Calculated properties

With rev-vdW-DF2, we obtain for orthorhombic Al2B2N3P in Pmm2 (2 GPa) an a-axis length of 2.997 Å, a lattice parameter b of 5.946 Å, a cell length c of 5.343 Å, a calculated density of 2.591 g/cm^3, an avg. NN distance rNN of 1.603 Å and a minimum first-shell distance around Al of 1.718 Å.

Calculations on orthorhombic HfPbS3 in Pnma (uniaxial [010] strain of -1.5%) with HSE06@PBE yield a calculated energy gap of 2.35 eV.

With DFT-LDA, we obtain for cubic IrSrPb2O6 in Fm-3m (6 GPa) a calculated energy gap of 0.00 eV.

Calculations on CuAu-ordered Ga0.5In0.5Sb in P-4m2 with MS2 yield a volume per atom of 31.3 A^3/atom.